| Compound | Space group | System | Method | Remark | Result |
|---|---|---|---|---|---|
| magnesium oxide (MgO) | Fm3̄m | Er substitutional on Mg (Er_Mg), net charge +1 e | PBEsol | - | onsite force constant Φii of the erbium atom along any direction 22.8 eV/Å² |
| 4H-SiC | - | Er on C's site, 4H polytype, quasi-cubic (k) C site, charge +2, 1 unpaired electron, Er relaxed off the site | PBEsol | from a small supercell, whose images affect the defect strongly | Er self-force constant along the softest principal axis 8.6 eV/Å²; middle eigenvalue of the on-site force-constant matrix of Er 17.8 eV/Å²; on-site force constant of Er along the stiffest direction 37.5 eV/Å² |
| ZB InP | - | Er on In's site, neutral | PBEsol | - | onsite force constant Φii of the erbium atom along any direction 10.1 eV/Å² |
| rutile tin dioxide | No. 136 | substitutional Er impurity at the Sn site, charge -1 | PBEsol | - | Er self-force constant along the softest principal axis 11.4 eV/Å²; middle eigenvalue of the on-site force-constant matrix of Er 18.2 eV/Å²; on-site force constant of Er along the stiffest direction 22.3 eV/Å² |
| ZnInGaO$_{4}$ | R3m, no. 160 | Er-for-In substitution, ordered structure, neutral charge state | r2SCAN | - | Er self-force constant along the softest principal axis 8.7 eV/Å²; middle eigenvalue of the on-site force-constant matrix of Er 17.9 eV/Å²; on-site force constant of Er along the stiffest direction 17.9 eV/Å² |